{"formula": "AlN", "case": "(Sc_Al + N_i) complex, in its lowest form at each charge", "xc": "DD-r2SCAN", "remark": "not checked against measurements", "minimum principal component of the elastic dipole tensor for q = 0 (positive = expansive) [eV]": 15.1, "middle principal value of the elastic dipole tensor Pij at q = 0 (positive = expands the crystal) [eV]": 23.3, "largest eigenvalue of the defect force-dipole tensor at charge 0 (positive when the defect expands the lattice) [eV]": 29.5}
{"formula": "MoF6* dissociation into MoF5* and F* on Si-terminated Mo3Si(110) with 17.7 preadsorbed Mo atoms per nm²", "case": "1.35 nm² cell", "xc": "RPBE//rev-vdW-DF2", "remark": "no saddle, as the path falls straight to the products", "energy of the highest point on the proposed path relative to the gas-phase reactant [eV]": -4.04}
{"formula": "fluorinated (-111) surface of monoclinic HfO2 with 18.3 F atoms per nm²", "case": "surface Hf atom (bonded to 4 F and 4 O; 2.2 Å below the adsorbate-free surface's top heavy atom) beside intact adsorbed XeF2, coverage 0.76 per nm²", "xc": "HSE06 ΔSCF on r2SCAN+rVV10 geometries", "remark": "its lab check passed, but had no case like this; the surface is metastable, as it has a lower form; a bond of the surface opens; less sure for a transition metal in a compound", "EB(Hf 4f7/2) − EB(substrate Hf 4f7/2) [eV]": 1.00}
{"formula": "orthorhombic Hf0.5Zr0.5O2(100) slab supported on non-crystalline SiO2", "case": "Hf atom (bonded to 5 O at 1.94 to 2.16 Å; 2.3 Å from the defect's centre; 1.1 Å into the orthorhombic Hf0.5Zr0.5O2 from the interface) at an O vacancy (charge 0; 0.6 Å into the amorphous SiO2 from the interface) in a stack", "xc": "r2SCAN ΔSCF on HSE06 geometries", "remark": "atoms' shifts narrowly missed their lab check; one small model of the interface; the alloy is an ordered stand-in; includes a wider rearrangement of the stack; the frozen core made Hf's shifts 21% too large in test molecules", "ΔEB(Hf 4f) relative to the same atom in the defect-free system [eV]": -0.48}
{"formula": "H-covered Ru(0001) (θ = 1 ML, fcc sites)", "case": "C atom (in a molecule with no bond to the surface; bonded to 3 H and Al; one of 2 alike) of intact adsorbed AlMe2(OiPr), coverage 0.99 per nm²", "xc": "r2SCAN on r2SCAN+rVV10 geometries", "remark": "at best metastable, as a reacted form is lower", "ground-state q_Bader(C) [e]": -0.77, "Bader charge of C with the core hole (hole charge included) [e]": -1.38, "adsorbate Bader electron gain in the core-hole state (overstates charge transfer)": 0.24, "initial-state C 1s CLS range over like atoms (max − min) [eV]": 0.10}
{"formula": "amorphous In2O3 (a-In2O3)", "case": "O atom (bonded to 4 In; 3.08 Å from the defect) at an O vacancy holding one H (charge +1; as H on metal; the missing O was bonded to 4 In; nearest metals In at 1.9 Å, In at 2.2 Å, In at 2.2 Å, In at 2.7 Å and In at 3.4 Å)", "xc": "LAK on r2SCAN geometries", "remark": "such values missed their lab check; a learned potential made the glass", "electric quadrupole coupling constant C_Q of the O-17 nucleus [MHz]": 2.60}
{"formula": "Zn2SnO4 (P4122) with Ce on 6.25% of the Zn sites (1.5×10²¹ cm⁻³)", "case": "periodic array of neutral dopants, site beside 4 O, at the undoped r2SCAN lattice, site symmetry 2, no spin-orbit coupling", "xc": "r²SCAN", "remark": "not checked against measurements", "mean energy of the minority-spin Ce f level in the conduction band (above the valence band edge) [eV]": 5.02, "bottom of the minority-spin Ce f level in the conduction band (above the valence band edge) [eV]": 4.77, "top of the minority-spin Ce f level in the conduction band (above the valence band edge) [eV]": 5.25, "filling of the minority-spin Ce f level in the conduction band [%]": 0.0, "share on Ce of the minority-spin Ce f level in the conduction band [%]": 85}
{"formula": "tetragonal P42/nmc HfO2 with Y and V substituting 9.38% and 9.38% of the cations, respectively", "case": "stress-free, one quasi-random Hf26Y3V3O64 cell", "xc": "HSE06", "remark": "not checked against measurements; the tetragonal cell is distorted, and is tetragonal only on average; the cell is held, and may deform if free", "direction-averaged optical permittivity": 4.49}
{"formula": "cubic Y2O3", "sg": "Ia-3", "case": "Sc on Y's site, on the Y site with 6 O neighbours at a mean 2.28 Å, net spin 0 μB at charge 0 and 1 μB at charge -1", "xc": "HSE06 + one-dimensional multiphonon theory", "remark": "from an extrapolated curve; such values missed their lab check badly, and real capture can be far faster", "electron capture cross-section σn at 300 K via direct multiphonon emission, defect charge q = 0 before capture [cm²]": 3.1e-17, "electron capture cross-section σn at 150 K via direct multiphonon emission, defect charge q = 0 before capture [cm²]": 4.4e-19, "electron capture cross-section σn at 450 K via direct multiphonon emission, defect charge q = 0 before capture [cm²]": 2.1e-16, "direct multiphonon electron capture coefficient at 300 K for the defect in charge state 0 [cm³/s]": 5e-10, "apparent activation energy for thermally activated electron capture, from σn(T) near 300 K, capture at charge 0 [eV]": 0.14}
{"formula": "slab of Al0.25Ga0.75N with SiO2-covered polar faces", "case": "N atom (bonded to 1 Al at 1.80 Å and 3 Ga at 1.90 to 1.96 Å; 1.9 Å from the defect's centre; 1.6 Å into the Al0.25Ga0.75N from the interface at the metal face (0001) of Al0.25Ga0.75N) at a Ga dangling bond (backed by three N) (charge +1; 0.7 Å into the Al0.25Ga0.75N from the interface at the metal face (0001) of Al0.25Ga0.75N) in a stack", "xc": "PBEsol ΔSCF on HSE06 geometries", "remark": "atoms' shifts narrowly missed their lab check; one small model of the interface", "N 1s core-level shift (CLS) from the mean binding energy inside the Al0.25Ga0.75N in the absence of the defect [eV]": 0.32, "N 1s initial-state shift with respect to the average binding energy in the interior of the Al0.25Ga0.75N without the defect [eV]": 0.09, "core-hole screening term in the nitrogen 1s photoemission shift from the mean line inside the Al0.25Ga0.75N before the defect is introduced [eV]": 0.23}
{"formula": "α-cristobalite SiO2(101) with 4.9 single silanols per nm²", "case": "band of the antisymmetric N-C stretch of CH3 bonded to N (mixed with the rock of CH3 bonded to N; the lower in wavenumber of 2 such; one mode per cell) at the reacting site after the step O-H* + HfCp(NMe2)3 → O-Hf(NMe2)3* + CpH, 1.6 nm² cell", "xc": "PBEsol", "remark": "not checked against measurements; the product may have lower forms", "IR intensity per cell with the field normal to the surface [km/mol]": 11}
{"formula": "InGaZnO4 (R3m) with Pb on 11.1% of the Ga sites (1.4×10²¹ cm⁻³)", "case": "crystal with Ga and Zn in separate layers, periodic array of neutral dopants, at the undoped r2SCAN lattice, no spin-orbit coupling", "xc": "LAK on r2SCAN geometries", "remark": "not checked against measurements; its carriers are neither clearly free nor bound", "net magnetisation per impurity atom [μ_B]": 0.93, "Pb magnetic moment [μ_B]": 0.28, "magnetization on the sites adjacent to Pb [μ_B]": 0.53}
{"formula": "cubic Sc2O3", "case": "B_O center", "xc": "r2SCAN with HSE06 band edges", "remark": "a further charge may be stable", "highest thermodynamically stable charge state [e]": 5, "q_min (lowest stable charge state) [e]": -3}
{"formula": "rutile SnO2", "case": "In_Sn center, charge 0, spin 1/2, about Cs symmetry, nucleus: Sn with 6 O at 2.01 to 2.17 Å, 2.17 Å from the atom with the most spin", "xc": "HSE06", "remark": "the isotropic part lacks core polarization", "a_iso(¹¹⁹Sn) [MHz]": 102, "anisotropic ¹¹⁹Sn hyperfine coupling constant b (A∥ = a + 2b) [MHz]": 5.48}
{"formula": "N dangling bond (backed by two Si) with added F near the interface of Si3N4 on the polar faces of Al0.25Ga0.75N", "case": "1.8 Å into the amorphous Si3N4 from interface 2, the N face, (000-1), of Al0.25Ga0.75N against Si3N4", "xc": "r²SCAN", "remark": "one site in one model; one charge is only metastable; a lower structure may be missing; the passivant doesn't stay bonded at the defect; the defect moves or rebonds away from this site; a nearby site is lower; a lower state of another sort isn't counted; the same calculation in HSE06 missed its lab check", "ε(-1/-2) − E_VBM, Al0.25Ga0.75N [eV]": -1.24}
{"formula": "bare Mo(110)", "case": "band of the antisymmetric C-H stretch of CH3 bonded to N (2 modes per cell) at the reacting site before the step NMe2* + H* → HNMe2 (earlier: HNMe2 dissociates at a bond to H), 1.1 nm² cell", "xc": "PBEsol", "remark": "not checked against measurements", "IR intensity per cell with the field normal to the surface [km/mol]": 1.1}